DFT results

## C16H28CoN10O10 (P-1)
r2SCAN+rVV10 results
⟨V_Bader⟩(Co): 9.3 Å^3
⟨V_Bader⟩(C): 9.0 Å^3
⟨V_Bader⟩(O): 17.6 Å^3
⟨V_Bader⟩(N): 12.3 Å^3
⟨V_Bader⟩(H): 4.1 Å^3

## RaFe2F7 (P-1)
r2SCAN+U results
⟨V_Bader⟩(Ra): 26.8 Å^3
⟨V_Bader⟩(Fe): 8.4 Å^3
⟨V_Bader⟩(F): 13.7 Å^3

## InZn2IrBa (P4/mmm, no. 123)
DFT (r2SCAN) results
⟨V_Bader⟩(Ba): 28.7 Å^3
⟨V_Bader⟩(Ir): 27.1 Å^3
⟨V_Bader⟩(Zn): 21.0 Å^3
⟨V_Bader⟩(In): 26.4 Å^3

## Pb2NaCl5 (Cmcm, no. 63)
r2SCAN+rVV10 results
⟨V_Bader⟩(Na): 9.8 Å^3
⟨V_Bader⟩(Pb): 24.7 Å^3
⟨V_Bader⟩(Cl): 35.1 Å^3

## Cr2Al4Zn3O12 (C2/m, no. 12)
r2SCAN+U results
⟨V_Bader⟩(Zn): 10.3 Å^3
⟨V_Bader⟩(Al): 3.2 Å^3
⟨V_Bader⟩(Cr): 7.6 Å^3
⟨V_Bader⟩(O): 12.1 Å^3

## Sn2Al3RuLa3 (P-62m, no. 189)
DFT (r2SCAN) results
⟨V_Bader⟩(La): 23.5 Å^3
⟨V_Bader⟩(Ru): 29.4 Å^3
⟨V_Bader⟩(Al): 17.6 Å^3
⟨V_Bader⟩(Sn): 35.4 Å^3

## MgNiTe2O6 (C2/c, no. 15)
r2SCAN+U results
⟨V_Bader⟩(Mg): 4.4 Å^3
⟨V_Bader⟩(Ni): 9.0 Å^3
⟨V_Bader⟩(Te): 16.7 Å^3
⟨V_Bader⟩(O): 12.9 Å^3

## KAc(SeO3)2 (R-3)
DFT (r2SCAN) results
⟨V_Bader⟩(K): 19.4 Å^3
⟨V_Bader⟩(Ac): 23.5 Å^3
⟨V_Bader⟩(Se): 15.8 Å^3
⟨V_Bader⟩(O): 18.1 Å^3

## ZrVP3O12 (R3c, no. 161)
DFT (r2SCAN) results
⟨V_Bader⟩(Zr): 10.0 Å^3
⟨V_Bader⟩(V): 6.3 Å^3
⟨V_Bader⟩(P): 2.8 Å^3
⟨V_Bader⟩(O): 16.3 Å^3

## Pt3Pd2Mo (Cmmm, no. 65)
DFT (r2SCAN) results
⟨V_Bader⟩(Mo): 12.4 Å^3
⟨V_Bader⟩(Pd): 14.2 Å^3
⟨V_Bader⟩(Pt): 16.5 Å^3

## LaRhAsF (P4/nmm)
DFT (r2SCAN) results
⟨V_Bader⟩(La): 20.0 Å^3
⟨V_Bader⟩(Rh): 17.1 Å^3
⟨V_Bader⟩(As): 21.1 Å^3
⟨V_Bader⟩(F): 13.0 Å^3

## Mn24Ti5 (I-43m, no. 217)
DFT (r2SCAN) results
⟨V_Bader⟩(Ti): 11.3 Å^3
⟨V_Bader⟩(Mn): 14.8 Å^3

## SnK4GeSe6 (P1, no. 1)
r2SCAN+rVV10 results
⟨V_Bader⟩(K): 22.5 Å^3
⟨V_Bader⟩(Sn): 21.6 Å^3
⟨V_Bader⟩(Ge): 16.1 Å^3
⟨V_Bader⟩(Se): 42.1 Å^3

## ZnPt2Zr (Pmmn, no. 59)
DFT (r2SCAN) results
⟨V_Bader⟩(Zr): 12.2 Å^3
⟨V_Bader⟩(Pt): 20.3 Å^3
⟨V_Bader⟩(Zn): 12.0 Å^3

## Mg4Pt2Zn (R-3m)
DFT (r2SCAN) results
⟨V_Bader⟩(Mg): 6.3 Å^3
⟨V_Bader⟩(Pt): 39.9 Å^3
⟨V_Bader⟩(Zn): 18.4 Å^3

## InAgNa2I6 (R3, no. 146)
r2SCAN+rVV10 results
⟨V_Bader⟩(Na): 9.9 Å^3
⟨V_Bader⟩(Ag): 27.1 Å^3
⟨V_Bader⟩(In): 18.0 Å^3
⟨V_Bader⟩(I): 49.5 Å^3